Calculated properties

| crystal | symmetry | system | functional | remark | result |
|---|---|---|---|---|---|
| monoclinic MgSc₂HfN₄ | P2/m, #10 | neutral vacancy on the Hf sublattice, 32-atom cell, from the pure elements | DFT (r2SCAN) | - | defect formation energy 11.78 eV |
| hcp Ba | P63/mmc | (10-10) surface, 11.3 Å film | HSE03 | - | density of electronic states g(E) within roughly 0.2 eV on either side of the Fermi level 1.461 states/eV per atom |
| tetragonal CdInAlSe₄ | I4̄, #82 | S incorporated on the Se sublattice, 1 in 20 | DFT (LDA) | doubtful: it includes the strain energy of another functional's geometry | energy of substitution -0.40 eV |
| TaTi2C3 | P-3m1 | (10-10) surface, 10.7 Å film | r2SCAN+SOC | - | density of electronic states g(E) within roughly 0.2 eV on either side of the Fermi level 0.257 states/eV per atom |